At the r2SCAN level, the neutral N vacancy in tetragonal Cs$_3$Mo$_2$N$_5$ (No. 80) (at the N-rich extreme) shows a defect formation enthalpy ΔH$_f$ of 1.92 eV.
According to r2SCAN, a neutral Nb vacancy in Nb4O5 (P42/nmc) (Nb-rich) has a defect formation enthalpy ΔH$_f$ of 4.18 eV.
At the r2SCAN level, a neutral Pb vacancy in KPb2BiSe2S2 (R-3m) (Pb-rich) shows a defect formation enthalpy ΔH$_f$ of 3.19 eV.
At the r2SCAN level, the neutral Te vacancy in triclinic Li$_2$Mo$_3$Te$_4$ (No. 2) (at the Te-rich extreme) shows a defect formation enthalpy ΔH$_f$ of 2.47 eV.
At the r2SCAN level, the neutral Cu vacancy in orthorhombic AlCu$_3$Hf$_5$Ir$_2$Sn$_4$ (No. 36) (at the Cu-rich extreme) shows a defect formation enthalpy ΔH$_f$ of 0.77 eV.
At the r2SCAN level, the neutral O vacancy in monoclinic GaO$_4$Pa (No. 13) (at the O-rich extreme) shows a defect formation enthalpy ΔH$_f$ of 5.22 eV.
According to r2SCAN+U, the neutral O vacancy in tetragonal CaCo$_2$O$_{12}$Si$_3$Y$_2$ (No. 142) (at the O-rich extreme) has a defect formation enthalpy ΔH$_f$ of 6.21 eV.
At the r2SCAN level, the neutral O vacancy in triclinic AsNbO$_5$ (No. 2) (at the O-rich extreme) shows a defect formation enthalpy ΔH$_f$ of 2.80 eV.